{"formula": "ferroelectric orthorhombic HfO₂", "case": "substitutional N on the O site next to substitutional Ti on the Hf site (NO–TiHf), charge 0, spin 1/2, on the O site with 3 Hf at a mean 2.10 Å, about C1 symmetry, nucleus: Hf with 6 O at 2.02 to 2.26 Å and 1 N at 2.26 Å, 2.26 Å from the atom with the most spin", "xc": "PBEsol on HSE06 geometries", "remark": "this charge is never the stable one; the electron may be partly the host's own", "integrated spin magnetization in the atom's Voronoi volume [electrons]": -0.004}